First-principles data

| compound | theory | remark | theoretical Tauc gap [eV] | refractive index at 633 nm |
|---|---|---|---|---|
| ZrO<sub>2</sub>–PbO–TiO<sub>2</sub> glass (50 mol% ZrO<sub>2</sub>, 25 mol% PbO, 25 mol% TiO<sub>2</sub>) | r2SCAN with HSE06's shift | a learned potential made the glass | 4.01 | 2.271 |
| Si<sub>0.95</sub>Al<sub>0.05</sub>O<sub>1.14</sub>N<sub>0.56</sub> glass | r2SCAN with HSE06's shift | a learned potential made the glass | 5.40 | 1.653 |